{"compound": "CeSF", "space_group": "P4/nmm", "method": "r2SCAN", "Wulff shape elongation": 1, "ECS flatness": 1.21, "weighted surface energy γ̄ (Wulff shape) [J m⁻²]": 0.70, "formation energy ΔEf for a 5 nm crystallite [eV per atom]": -3.253}
{"compound": "Pd2Pt4Si3 (palladium platinum silicide)", "space_group": "C2/m", "method": "r2SCAN", "net magnetic moment μ [μB/atom]": 0.00}